{"formula": "infinite-layer SrCuO2", "case": "Sc_Sr, substitution level 1/8", "xc": "AM05", "density of states N(E) averaged over approximately EF ± 0.4 eV [states/eV per atom]": 0.183}
{"formula": "tetragonal LaOs2GaCuC", "sg": "P4mm", "xc": "PET-MAD-S 1.6 (machine-learned potential)", "mixing energy relative to LaOs2Ga2C and LaOs2Cu2C in the P4/mmm structure [meV per atom]": -51.22}
{"formula": "CeCuAl", "sg": "P-62m", "xc": "rev-vdW-DF2", "remark": "doubtful: it includes the strain energy of another functional's geometry", "E_f [eV/atom]": -0.3}
{"formula": "tetragonal La2PdCu3As4", "sg": "P-4m2", "case": "Pd_Cu (q = 0) (5-fold site), 30-atom simulation cell", "xc": "HSE06", "density of states N(E) averaged over approximately EF ± 0.4 eV [states/eV per atom]": 0.259}
{"formula": "monoclinic In3PSb2", "sg": "Cm", "case": "(010) slab, t_film = 20.1 Å", "xc": "r2SCAN", "specific surface energy [J/m²]": 0.5}
{"formula": "LaYS2", "sg": "R-3m", "xc": "rev-vdW-DF2", "remark": "doubtful: it includes the strain energy of another functional's geometry", "E_f [eV/atom]": -2.3}
{"formula": "211 MAX phase Nb2AlC", "case": "Sb_Nb, substitution level 1/16", "xc": "PBEsol", "energy of substitution [eV]": 4.7}
{"formula": "LuPb2", "sg": "I4/mmm", "case": "(100) surface, 5.8 Å film", "xc": "vdW-DF2", "density of states N(E) averaged over approximately EF ± 0.2 eV [states/eV per atom]": 1.041}
{"formula": "cubic Ca2AgIn", "sg": "Fm-3m", "case": "(110) slab, t_film = 7.9 Å", "xc": "r2SCAN", "density of states N(E) averaged over approximately EF ± 0.2 eV [states/eV per atom]": 0.711}
{"formula": "tetragonal ordered Sn0.375Si0.625", "sg": "I-42m", "xc": "HSE06", "calculated largest energy gap near the Fermi level [eV]": 1.048, "calculated occupied-unoccupied gap [eV]": 1.048}
{"formula": "trigonal Sc3HfAl8", "sg": "P3m1", "case": "V_Sc (q = 0) (next to 12 Al, 1 Hf and 3 Sc), 36-atom supercell, referenced to the pure elements", "xc": "PBEsol", "energy of formation [eV]": 2.9}
{"formula": "tetragonal Mg25Mn2Se27", "sg": "I-4m2", "case": "middle impurity pair", "xc": "HSE06", "calculated largest energy gap near the Fermi level [eV]": 3.312, "calculated occupied-unoccupied gap [eV]": 3.312, "M_tot per cell [μ_B]": 10, "highest spin moment of any atom [μ_B]": 4.563, "pair association energy (negative favors association) [eV]": 0.000}